DFT results

Q: What does DFT-r2SCAN give for RbKCdSn (Amm2)?
A: The electron DOS effective mass is 0.69 m₀, the N_C (300 K) is 1.4e+19 cm⁻³, the energy distance from the lowest conduction band to the next is 0.63 eV, the hole effective mass m_p* is 0.96 m₀, the hole DOS mass m_dh is 1.1 m₀ and the valence band effective density of states N_v at room temperature is 2.8e+19 cm⁻³.

Q: What does r²SCAN+U give for Ba2CuMgFe2F14 (C2/c)?
A: The electron DOS effective mass is 18 m₀, the N_C (300 K) is 1.9e+21 cm⁻³, the separation between the lowest conduction band and the next one of the same spin is 0.00 eV, the separation between E_c↑ and E_c↓ is 0.56 eV, the hole DOS mass m_dh is 14 m₀ and the valence band effective density of states N_v at room temperature is 1.3e+21 cm⁻³.

Q: What does DFT-r2SCAN give for BeGa2S4 (I-42m)?
A: The electron DOS effective mass is 0.29 m₀, the N_C (300 K) is 3.9e+18 cm⁻³, the energy distance from the lowest conduction band to the next is 0.65 eV, the hole effective mass m_p* is 1.1 m₀, the hole DOS mass m_dh is 2.5 m₀ and the valence band effective density of states N_v at room temperature is 9.9e+19 cm⁻³.

Task: estimate the DFT-r2SCAN result for YTaIr2Sb2 (Pmn21).
Answer: electron DOS effective mass 1.2 m₀, N_C (300 K) 3.5e+19 cm⁻³, energy distance from the lowest conduction band to the next 0.00 eV, hole effective mass m_p* 0.68 m₀, hole DOS mass m_dh 1.7 m₀ and valence band effective density of states N_v at room temperature 5.4e+19 cm⁻³